| Formula | Space group | Method | Result |
|---|---|---|---|
| orthorhombic LiBaMg | Cmcm, orthorhombic | DFT-r2SCAN | ΔE<sub>f</sub> -0.04 eV atom⁻¹ |
| hexagonal TaCo<sub>3</sub>B<sub>2</sub> | P6/mmm, hexagonal | DFT-r2SCAN | ΔE<sub>f</sub> -0.33 eV atom⁻¹ |
| orthorhombic HfVAs | Pnma, orthorhombic | DFT-r2SCAN | magnetic moment per atom 0.00 μB/atom |
| orthorhombic NaTi<sub>2</sub>N<sub>3</sub> | Cmc2<sub>1</sub>, orthorhombic | DFT-r2SCAN | ΔE<sub>f</sub> -1.42 eV atom⁻¹ |